DFT results

In2SnTe (space group I-42d)
functional: GGA-PBEsol
elastic constant C44: 20.61 GPa
Poisson's ratio (Voigt–Reuss–Hill average): 0.310
longitudinal sound speed in the polycrystalline material: 3.204 km s⁻¹
isotropic aggregate VS: 1.681 km s⁻¹
Debye temperature from elastic constants: 169.7 K

Ta4W (space group R-3m)
functional: HSE03
remark: without LO-TO splitting
highest phonon wavenumber at q = 0 (without LO–TO splitting): 174 cm⁻¹

MnPt (space group P4/mmm)
functional: GGA-PBEsol
net spin moment: 0.00 Bohr magnetons per atom

Ga2PAs (space group P3m1), -1% biaxial strain in the (0001) plane
functional: r²SCAN
theoretical lowest direct band-gap energy E_dir: 1.429 eV
experiment: GaP0.5As0.5 (alloy, F-43m): smallest direct gap = 2.04 eV (polycrystal, 1e+17 carriers per cm³, 300 K, electroreflectance)